Formula & Case & Method & CQ(¹⁴N) [MHz] & net spin within the atom's Voronoi cell [electrons] \\
\hline
hexagonal gallium mononitride & Li_i-Li_Ga complex, charge 0, spin 1/2, about Cs symmetry, nucleus: N with 4 Ga at 1.93 to 1.95 Å, 2.98 Å from the atom with the most spin, mean of 2 alike & r2SCAN on HSE06 geometries & 0.37 & 0.059 \\
w-aluminium nitride & S_N-Li_Al complex, charge +1, spin 1, about Cs symmetry, nucleus: N with 3 Al at 1.89 to 1.93 Å and 1 Li at 2.10 Å, with the most spin, mean of 2 alike & r2SCAN on HSE06 geometries & 5.08 & 0.714 \\